Simulation summary

formula  symmetry  case  theory  remark  result
wurtzite ZnO  P63mc  interstitial Mo  r²SCAN  the spin is unsure; a lower state may be missing; the guest may have taken a host atom's site; this charge state isn't settled  Mo site-projected magnetic moment inside the PAW augmentation sphere, defect charge +5 0.81 μB; Mo site-projected magnetic moment inside the PAW augmentation sphere, defect charge +4 1.61 μB
β-gallium(III) oxide  -  Mo in an interstitial position (Mo_i)  r²SCAN  the spin is unsure; a lower state may be missing  Mo site-projected magnetic moment inside the PAW augmentation sphere, defect charge +4 1.72 μB; Mo site-projected magnetic moment inside the PAW augmentation sphere, defect charge +3 2.42 μB; Mo site-projected magnetic moment inside the PAW augmentation sphere, defect charge +2 1.73 μB
ordered InAs0.25P0.75  P-43m, no. 215  Mo in an interstitial position (Mo_i), an ordered alloy  r2SCAN+rVV10  the spin is unsure; a lower state may be missing  Mo site-projected magnetic moment inside the PAW augmentation sphere, defect charge +3 2.42 μB; Mo site-projected magnetic moment inside the PAW augmentation sphere, defect charge +2 1.62 μB; Mo site-projected magnetic moment inside the PAW augmentation sphere, defect charge +1 0.82 μB; Mo site-projected magnetic moment inside the PAW augmentation sphere, defect charge 0 2.60 μB
rhombohedral yttrium oxyfluoride  -  Mo in an interstitial position (Mo_i)  r²SCAN  the spin is unsure; a lower state may be missing; this charge state isn't settled  Mo site-projected magnetic moment inside the PAW augmentation sphere, defect charge +5 0.78 μB; Mo site-projected magnetic moment inside the PAW augmentation sphere, defect charge +4 1.48 μB; Mo site-projected magnetic moment inside the PAW augmentation sphere, defect charge +3 0.77 μB; Mo site-projected magnetic moment inside the PAW augmentation sphere, defect charge +1 0.86 μB
ferroelectric LiTaO3  R3c  Mo on Ta's site  r²SCAN  the spin is unsure  Mo site-projected magnetic moment inside the PAW augmentation sphere, defect charge -2 2.33 μB
monoclinic hafnia  P21/c, no. 14  Mo in an interstitial position (Mo_i)  r²SCAN  the spin is unsure; a lower state may be missing  Mo site-projected magnetic moment inside the PAW augmentation sphere, defect charge +5 0.70 μB; Mo site-projected magnetic moment inside the PAW augmentation sphere, defect charge +3 0.71 μB; Mo site-projected magnetic moment inside the PAW augmentation sphere, defect charge +2 1.61 μB; Mo site-projected magnetic moment inside the PAW augmentation sphere, defect charge +1 0.81 μB